Simulation summary

Compound	System	Functional	Remark	Result
two-atom system of uncharged N and Al in free space	most stable electronic state found, E = 0 for the dissociated atoms	scalar-relativistic ωB97M-V	not checked against measurements	interaction energy (0.3 Å apart) 980.2 eV; interaction energy (0.35 Å apart) 679.8 eV; interaction energy (0.4 Å apart) 480.3 eV; interaction energy (0.45 Å apart) 345.8 eV; interaction energy (0.5 Å apart) 253.9 eV; interaction energy (0.6 Å apart) 144.9 eV
two-atom system of uncharged Ga and Au in free space	most stable electronic state found, E = 0 for the dissociated atoms	scalar-relativistic PBE0	not checked against measurements	interaction energy (0.8 Å apart) 505.3 eV; interaction energy (0.9 Å apart) 311.0 eV; interaction energy (1 Å apart) 195.8 eV; interaction energy (1.1 Å apart) 124.1 eV; interaction energy (1.2 Å apart) 78.02 eV; interaction energy (1.3 Å apart) 48.39 eV
two-atom system of uncharged Ar and Pb in free space	most stable electronic state found, E = 0 for the dissociated atoms	scalar-relativistic PBE0	not checked against measurements; lacks spin-orbit coupling, which matters here	interaction energy (1 Å apart) 182.0 eV; interaction energy (1.1 Å apart) 123.1 eV; interaction energy (1.2 Å apart) 84.54 eV; interaction energy (1.3 Å apart) 58.46 eV; interaction energy (1.4 Å apart) 40.55 eV; interaction energy (1.5 Å apart) 28.16 eV
an isolated pair of neutral Se and Rb atoms	lowest electronic state found, relative to the separate atoms	scalar-relativistic LDA	not checked against measurements	interaction energy (0.3 Å apart) 8060.5 eV; interaction energy (0.35 Å apart) 5441.6 eV; interaction energy (0.4 Å apart) 3781.7 eV; interaction energy (0.45 Å apart) 2698.7 eV; interaction energy (0.5 Å apart) 1995.4 eV; interaction energy (0.6 Å apart) 1108.0 eV
two-atom system of uncharged Ti and Tc in free space	most stable electronic state found, E = 0 for the dissociated atoms	scalar-relativistic PBE0	not checked against measurements	interaction energy (0.6 Å apart) 910.8 eV; interaction energy (0.7 Å apart) 523.2 eV; interaction energy (0.8 Å apart) 294.2 eV; interaction energy (0.9 Å apart) 167.8 eV; interaction energy (1 Å apart) 96.84 eV; interaction energy (1.1 Å apart) 55.34 eV
two-atom system of uncharged V and Bi in free space	most stable electronic state found, E = 0 for the dissociated atoms	scalar-relativistic MP2	not checked against measurements; lacks spin-orbit coupling, which matters here; less sure, as one determinant describes the pair poorly	interaction energy (1.4 Å apart) 38.66 eV; interaction energy (2.4 Å apart) -0.688 eV
two-atom system of uncharged Ni and Xe in free space	most stable electronic state found, E = 0 for the dissociated atoms	scalar-relativistic CCSD(T)	not checked against measurements	interaction energy (0.3 Å apart) 9223.3 eV; interaction energy (0.9 Å apart) 260.3 eV; interaction energy (1 Å apart) 158.4 eV; interaction energy (1.1 Å apart) 98.15 eV; interaction energy (1.2 Å apart) 61.90 eV; interaction energy (1.3 Å apart) 39.46 eV
two-atom system of uncharged As and Pb in free space	most stable electronic state found, E = 0 for the dissociated atoms	scalar-relativistic LDA	not checked against measurements; lacks spin-orbit coupling, which matters here	interaction energy (1.1 Å apart) 140.8 eV; interaction energy (1.2 Å apart) 88.92 eV; interaction energy (1.3 Å apart) 56.38 eV; interaction energy (1.4 Å apart) 35.50 eV; interaction energy (1.5 Å apart) 21.84 eV; interaction energy (1.6 Å apart) 12.79 eV
an isolated pair of neutral Ne and Ga atoms	lowest electronic state found, relative to the separate atoms	scalar-relativistic LDA	not checked against measurements	interaction energy (0.45 Å apart) 837.5 eV; interaction energy (0.5 Å apart) 613.9 eV; interaction energy (0.6 Å apart) 351.3 eV; interaction energy (0.7 Å apart) 214.6 eV; interaction energy (0.8 Å apart) 131.7 eV; interaction energy (0.9 Å apart) 78.98 eV
two-atom system of uncharged Sc and Hg in free space	most stable electronic state found, E = 0 for the dissociated atoms	scalar-relativistic Hartree-Fock	not checked against measurements	interaction energy (0.3 Å apart) 9506.6 eV; interaction energy (0.35 Å apart) 6385.2 eV; interaction energy (0.4 Å apart) 4394.1 eV; interaction energy (0.45 Å apart) 3103.9 eV; interaction energy (0.5 Å apart) 2256.8 eV; interaction energy (0.6 Å apart) 1270.9 eV
an isolated pair of neutral Sn and Xe atoms	lowest electronic state found, relative to the separate atoms	scalar-relativistic LDA	not checked against measurements	interaction energy (0.8 Å apart) 764.7 eV; interaction energy (0.9 Å apart) 487.4 eV; interaction energy (1 Å apart) 311.7 eV; interaction energy (1.1 Å apart) 203.3 eV; interaction energy (1.2 Å apart) 136.0 eV; interaction energy (1.3 Å apart) 93.05 eV
isolated neutral Cl–Cl atom pair	most stable electronic state found, E = 0 for the dissociated atoms	scalar-relativistic PBE0	not checked against measurements	interaction energy (0.15 Å apart) 10254.6 eV; interaction energy (0.2 Å apart) 5890.0 eV; interaction energy (0.25 Å apart) 3725.3 eV; interaction energy (0.3 Å apart) 2564.0 eV; interaction energy (0.35 Å apart) 1820.6 eV; interaction energy (0.4 Å apart) 1289.8 eV
two-atom system of uncharged W and Pt in free space	most stable electronic state found, E = 0 for the dissociated atoms	scalar-relativistic LDA	not checked against measurements	interaction energy (1 Å apart) 292.8 eV
two-atom system of uncharged Be and Ca in free space	most stable electronic state found, E = 0 for the dissociated atoms	scalar-relativistic MP2	not checked against measurements	interaction energy (0.3 Å apart) 855.1 eV; interaction energy (0.35 Å apart) 595.0 eV; interaction energy (0.4 Å apart) 428.0 eV; interaction energy (0.45 Å apart) 318.4 eV; interaction energy (0.5 Å apart) 244.5 eV; interaction energy (0.6 Å apart) 155.1 eV
an isolated pair of neutral O and Ga atoms	lowest electronic state found, relative to the separate atoms	scalar-relativistic ωB97M-V	not checked against measurements	interaction energy (1.5 Å apart) -3.314 eV
an isolated pair of neutral Ti and Rb atoms	lowest electronic state found, relative to the separate atoms	scalar-relativistic CCSD(T)	not checked against measurements	interaction energy (0.4 Å apart) 2722.6 eV; interaction energy (0.45 Å apart) 1921.2 eV; interaction energy (0.5 Å apart) 1402.8 eV; interaction energy (0.6 Å apart) 814.3 eV; interaction energy (0.7 Å apart) 503.9 eV; interaction energy (0.8 Å apart) 319.3 eV
two-atom system of uncharged Ga and Ag in free space	most stable electronic state found, E = 0 for the dissociated atoms	scalar-relativistic Hartree-Fock	not checked against measurements	interaction energy (0.7 Å apart) 668.2 eV; interaction energy (0.8 Å apart) 411.1 eV; interaction energy (0.9 Å apart) 260.4 eV; interaction energy (1 Å apart) 167.3 eV; interaction energy (1.1 Å apart) 106.4 eV; interaction energy (1.2 Å apart) 66.69 eV
two-atom system of uncharged Kr and Ru in free space	most stable electronic state found, E = 0 for the dissociated atoms	scalar-relativistic PBE0	not checked against measurements; the basis may hold a barely bound electron too tightly	interaction energy (0.35 Å apart) 6518.9 eV
two-atom system of uncharged Ar and I in free space	most stable electronic state found, E = 0 for the dissociated atoms	scalar-relativistic r²SCAN	not checked against measurements	interaction energy (2 Å apart) 5.535 eV; interaction energy (2.2 Å apart) 2.794 eV; interaction energy (2.4 Å apart) 1.366 eV; interaction energy (2.6 Å apart) 0.637 eV; interaction energy (2.8 Å apart) 0.275 eV; interaction energy (3 Å apart) 0.101 eV
an isolated pair of neutral Fe and Os atoms	lowest electronic state found, relative to the separate atoms	scalar-relativistic ωB97M-V	not checked against measurements; lacks spin-orbit coupling, which matters here	interaction energy (1 Å apart) 133.1 eV; interaction energy (1.1 Å apart) 78.22 eV; interaction energy (1.2 Å apart) 45.27 eV; interaction energy (1.3 Å apart) 25.83 eV; interaction energy (1.4 Å apart) 14.56 eV; interaction energy (1.5 Å apart) 8.194 eV
two-atom system of uncharged Be and Os in free space	most stable electronic state found, E = 0 for the dissociated atoms	scalar-relativistic CCSD(T)	not checked against measurements; lacks spin-orbit coupling, which matters here	interaction energy (0.7 Å apart) 158.5 eV; interaction energy (0.8 Å apart) 94.54 eV; interaction energy (0.9 Å apart) 57.20 eV; interaction energy (1 Å apart) 35.45 eV; interaction energy (1.1 Å apart) 22.09 eV; interaction energy (1.2 Å apart) 13.75 eV
an isolated pair of neutral Ag and Re atoms	lowest electronic state found, relative to the separate atoms	scalar-relativistic ωB97M-V	not checked against measurements; lacks spin-orbit coupling, which matters here	interaction energy (1.1 Å apart) 160.0 eV; interaction energy (1.2 Å apart) 101.8 eV; interaction energy (1.3 Å apart) 65.80 eV; interaction energy (1.4 Å apart) 43.20 eV; interaction energy (1.5 Å apart) 28.66 eV; interaction energy (1.6 Å apart) 18.98 eV
two-atom system of uncharged Mn and Se in free space	most stable electronic state found, E = 0 for the dissociated atoms	scalar-relativistic LDA	not checked against measurements	interaction energy (1.2 Å apart) 38.96 eV; interaction energy (1.3 Å apart) 23.17 eV; interaction energy (1.4 Å apart) 13.12 eV; interaction energy (1.5 Å apart) 6.459 eV; interaction energy (1.6 Å apart) 2.043 eV; interaction energy (1.8 Å apart) -2.543 eV
two-atom system of uncharged Mn and Ta in free space	most stable electronic state found, E = 0 for the dissociated atoms	scalar-relativistic r²SCAN	not checked against measurements	interaction energy (0.3 Å apart) 10045.4 eV; interaction energy (0.35 Å apart) 6672.6 eV; interaction energy (0.4 Å apart) 4518.3 eV; interaction energy (0.45 Å apart) 3135.5 eV; interaction energy (0.5 Å apart) 2235.9 eV; interaction energy (0.6 Å apart) 1202.8 eV
two-atom system of uncharged Ag and Sn in free space	most stable electronic state found, E = 0 for the dissociated atoms	scalar-relativistic r²SCAN	not checked against measurements	interaction energy (2.4 Å apart) -1.660 eV
two-atom system of uncharged Ne and Hf in free space	most stable electronic state found, E = 0 for the dissociated atoms	scalar-relativistic MP2	not checked against measurements	interaction energy (0.6 Å apart) 566.6 eV; interaction energy (0.7 Å apart) 319.3 eV
isolated neutral Tc–Tc atom pair	most stable electronic state found, E = 0 for the dissociated atoms	scalar-relativistic ωB97M-V	not checked against measurements	interaction energy (1.3 Å apart) 34.12 eV; interaction energy (1.4 Å apart) 17.75 eV; interaction energy (1.5 Å apart) 8.048 eV; interaction energy (1.6 Å apart) 2.580 eV; interaction energy (1.8 Å apart) -1.475 eV; interaction energy (2 Å apart) -1.736 eV
two-atom system of uncharged Mg and Re in free space	most stable electronic state found, E = 0 for the dissociated atoms	scalar-relativistic CCSD(T)	not checked against measurements; lacks spin-orbit coupling, which matters here	interaction energy (1.6 Å apart) 10.74 eV; interaction energy (1.8 Å apart) 5.576 eV; interaction energy (2 Å apart) 2.999 eV; interaction energy (2.2 Å apart) 1.555 eV
two-atom system of uncharged Ar and Pt in free space	most stable electronic state found, E = 0 for the dissociated atoms	scalar-relativistic MP2	not checked against measurements; lacks spin-orbit coupling, which matters here	interaction energy (2.8 Å apart) 0.024 eV
two-atom system of uncharged Ni and Zr in free space	most stable electronic state found, E = 0 for the dissociated atoms	scalar-relativistic r²SCAN	not checked against measurements; r2SCAN's free Zr atom has a configuration that isn't the lowest in CCSD(T)	interaction energy (1.5 Å apart) 5.216 eV; interaction energy (1.6 Å apart) 1.678 eV; interaction energy (1.8 Å apart) -1.687 eV; interaction energy (2 Å apart) -2.736 eV
an isolated pair of neutral Hf atoms	lowest electronic state found, relative to the separate atoms	scalar-relativistic LDA	not checked against measurements	interaction energy (0.4 Å apart) 9838.5 eV; interaction energy (0.45 Å apart) 6829.4 eV; interaction energy (0.5 Å apart) 4823.2 eV; interaction energy (0.6 Å apart) 2466.7 eV; interaction energy (0.7 Å apart) 1313.6 eV; interaction energy (0.8 Å apart) 738.0 eV
two-atom system of uncharged Ba and Ta in free space	most stable electronic state found, E = 0 for the dissociated atoms	scalar-relativistic ωB97M-V	not checked against measurements	interaction energy (0.9 Å apart) 492.5 eV; interaction energy (1 Å apart) 314.7 eV; interaction energy (1.1 Å apart) 204.2 eV